Calculated properties

HfTi3Si4 (Pmc21) by PW91 (remark: doubtful: it includes the strain energy of another functional's geometry) -> energy relative to the Pm order with 30% unlike pairs 6.905 meV/atom